Compound  Space group  System  Functional  Remark  Result
hexagonal ZnV3N2  P63/mmc, no. 194  on the lattice of Ti3ZnN2  PBEsol  -  density of states within about 0.4 eV of the Fermi level 0.905 states/eV per atom
tetragonal Ag3ZnCu2La6  I4mm, no. 107  on the lattice of Y6Cu2ZnAg3  PBEsol  -  density of states within about 0.4 eV of the Fermi level 0.974 states/eV per atom
rhombohedral Ni2CoIrSi8  R-3m, no. 166  at 6 GPa  PBEsol  -  density of states within about 0.4 eV of the Fermi level 0.196 states/eV per atom
orthorhombic Sn2Si4C3Ge3  Pmm2, no. 25  -2% biaxial strain in the (010) plane  AM05  -  density of states within about 0.4 eV of the Fermi level 0.073 states/eV per atom
NbSTe  Cm  -  optB86b-vdW  doubtful: the average over energy may be far from the value at the Fermi level itself, and can even change the other way  density of states within about 0.4 eV of the Fermi level 0.720 states/eV per atom
Co8Pt3  C2/m  -  BEEF-vdW  -  density of states within about 0.4 eV of the Fermi level 1.077 states/eV per atom; spin polarisation near the Fermi level -64.39 %; largest spin moment on one atom 1.740 μB
rhombohedral ZnFe3  R-3m, no. 166  no spin  PBEsol  -  density of states within about 0.4 eV of the Fermi level 1.437 states/eV per atom; energy relative to the ferromagnetic start 37.51 meV per Fe atom
triclinic Cu2AgAlNi12  P-1, no. 2  -1.5% biaxial strain in the (010) plane  PBEsol  -  density of states within about 0.4 eV of the Fermi level 1.281 states/eV per atom; spin polarisation near the Fermi level -41.12 %; largest spin moment on one atom 0.478 μB; energy relative to the unstrained cell 4.280 meV/atom; mean in-plane stress, positive in tension -4.323 GPa